Simulation summary

HSE06 run on Mn₄FePtNi₄ (#99), (001)-plane biaxial strain: +0.8% finished: volume = 13 Å³ per atom
HSE06 run on LaY2Al3O9 (Cm) finished: density = 4.939 g/cm³, mean distance to the nearest neighbour = 1.895 Å, lattice constant a = 12.92 Å, lattice constant b = 3.267 Å, lattice constant c = 8.658 Å, β of the conventional cell = 94.57 °